Pb2As3O6Br in P2_1/m by r²SCAN+rVV10 with the gap of HSE06, with independent particles => Im(ñ) of the film at 248 nm 0.27, film RI at 248 nm 2.89
CrV2S4 in C2/m by r²SCAN, with independent particles => Im(ñ) of the film at 248 nm 1.80, film RI at 248 nm 2.41